a (10-14) grain boundary in ruthenium with sulfur occupying interstitial position 1 was studied in r2SCAN (our DFT code, relaxing), where its E_seg per defect equals -2.70 eV, its excess volume ΔV/A equals 0.565 angstrom and its specific grain boundary resistance equals 0.6131 fΩ m².

the Ru(20-21) GB with O_i at site 1 and O_i at site 3 was studied in PET-MAD (a learned potential, grain ang: 16, relaxed ang: 12), where its E_seg per defect equals -1.29 eV, its grain boundary energy equals -0.905 J/m2 and its excess volume ΔV/A equals 0.618 angstrom.

the Ru (10-15) GB co-doped with C (interstitial positions 1 and 2) and O (small-volume substitutional position) was studied in r2SCAN, where its E_seg per defect equals -1.54 eV, its grain boundary energy equals -0.308 J/m2 and its excess volume ΔV/A equals 0.781 angstrom.

a (10-15) GB in Ru with interstitial O at site 3 and with C and S substituting for Ru at the expanded and compressed sites, respectively was studied in PET-MAD (a learned potential), where its E_seg per defect equals -0.807 eV, its grain boundary energy equals 0.506 J/m2 and its excess volume ΔV/A equals 0.954 angstrom.

a 3-fold supercell of the Σ5(210) GB in Cu containing C at interstitial position 1 was studied in PET-MAD (a learned potential), where its E_seg per defect equals -0.723 eV and its excess volume ΔV/A equals 0.385 angstrom.

Within PET-MAD (a learned potential), a Σ5(310) grain boundary in Mo with S for its roomy atom and its tight atom taken out, in a 2-fold cell is found to have an E_seg per defect of -0.892 eV and an excess volume ΔV/A of 0.964 angstrom.

the Ir Σ11(113) GB with B substituted at its most open site was studied in PET-MAD (a learned potential), where its E_seg per defect equals -0.943 eV, its grain boundary energy equals -0.774 J/m2 and its excess volume ΔV/A equals 0.476 angstrom.

the Ir Σ19(331) GB with interstitial Si at site 1 was studied in PET-MAD (a learned potential), where its E_seg per defect equals -1.03 eV, its grain boundary energy equals 0.287 J/m2 and its excess volume ΔV/A equals 0.794 angstrom.

a Σ5 twist (100) grain boundary in Cu, second form, with S in hole 1 was studied in PET-MAD (a learned potential), where its E_seg per defect equals -1.18 eV, its grain boundary energy equals 0.463 J/m2 and its excess volume ΔV/A equals 0.683 angstrom.

a Σ5(310) grain boundary in Mo with O in hole 3 was studied in r2SCAN, where its E_seg per defect equals -2.23 eV, its grain boundary energy equals -0.438 J/m2, its excess volume ΔV/A equals 0.603 angstrom and its specific grain boundary resistance equals 1.223 fΩ m².

Within PET-MAD (a learned potential), the Ru (10-13) grain boundary (structure 2) with vacancies at the loose and tight sites in a 2-fold supercell is found to have an E_seg per defect of -0.265 eV, a grain boundary energy of 2.35 J/m2 and an excess volume ΔV/A of 0.511 angstrom.

Within r2SCAN, a Σ17(410) Cu GB (variant 2) with one Cu vacancy at the site of large atomic volume is found to have an E_seg per defect of -1.57 eV, a grain boundary energy of 0.973 J/m2, an excess volume ΔV/A of 0.306 angstrom and a specific grain boundary resistance of 0.1263 fΩ m².

a Σ3(112) grain boundary in Mo with O in hole 1 and S in hole 2 and O in hole 3, in a 4-fold cell was studied in PET-MAD (a learned potential), where its E_seg per defect equals -0.897 eV, its grain boundary energy equals -0.29 J/m2 and its excess volume ΔV/A equals 0.590 angstrom.

Within PET-MAD (a learned potential), a Σ11(113) CSL boundary in Mo decorated with C in interstice 1 and S in interstice 3 and missing the Mo atom with the most free volume is found to have an E_seg per defect of -0.803 eV, a grain boundary energy of 1.88 J/m2 and an excess volume ΔV/A of 1.01 angstrom.

Within PET-MAD (a learned potential, grain ang: 16, relaxed ang: 12), a Σ9(221) Cu grain boundary with O segregated to interstitial position 1 in a supercell of 3 GB unit cells is found to have an E_seg per defect of -0.918 eV and an excess volume ΔV/A of 0.340 angstrom.

a Σ5(310) grain boundary in Co, second form, with B in hole 1 and S in hole 2 was studied in PET-OMATPES (a learned potential), where its E_seg per defect equals -1.53 eV, its grain boundary energy equals -0.732 J/m2 and its excess volume ΔV/A equals 0.962 angstrom.

Within PET-MAD (a learned potential), the Cu Σ19(331) GB (2× supercell) with co-segregated C (interstitial site 1) and S (small-volume substitutional site) is found to have an E_seg per defect of -0.449 eV and an excess volume ΔV/A of 0.904 angstrom.

Within PET-MAD (a learned potential), a Σ5(210) grain boundary in Cu with O in hole 1 and O in hole 2 and S for its tight atom is found to have an E_seg per defect of -0.938 eV, a grain boundary energy of -2.19 J/m2 and an excess volume ΔV/A of 3.39 angstrom.

Co Σ27(115) with H_i at sites 1 and 3 and Si_Co at the tight GB site was studied in PET-OMATPES (a learned potential), where its E_seg per defect equals -0.327 eV, its grain boundary energy equals 0.228 J/m2 and its excess volume ΔV/A equals 0.859 angstrom.

a Σ5(310) grain boundary in Mo with O in hole 1 and C in hole 2 and C for its tight atom was studied in PET-MAD (a learned potential), where its E_seg per defect equals -1.09 eV and its excess volume ΔV/A equals 1.23 angstrom.

Within r2SCAN (VASP, on a learned potential's structure, coarse mesh), a Σ13(320) grain boundary in Rh with S at interstitial site 1, Si at the roomy substitutional site and S at the tight substitutional site is found to have an E_seg per defect of -1.14 eV and a grain boundary energy of -0.516 J/m2.

Within PET-MAD (a learned potential), a Σ11(113) CSL boundary in Ir decorated with Si in interstice 1 and H in interstice 2 is found to have an E_seg per defect of -0.264 eV, a grain boundary energy of -0.233 J/m2 and an excess volume ΔV/A of 1.20 angstrom.

Within PET-OMATPES (a learned potential, grain ang: 16, relaxed ang: 11), the 2-fold supercell of a Σ5(210) boundary in cobalt with C occupying interstice 1 and P replacing the tightly packed host atom is found to have an E_seg per defect of -0.819 eV, a grain boundary energy of 0.565 J/m2 and an excess volume ΔV/A of 0.651 angstrom.

the Rh Σ5(210) GB with S and C interstitials at sites 1 and 2, respectively was studied in PET-MAD (a learned potential, grain ang: 13, relaxed ang: 8), where its E_seg per defect equals -0.954 eV, its grain boundary energy equals -0.505 J/m2 and its excess volume ΔV/A equals 1.88 angstrom.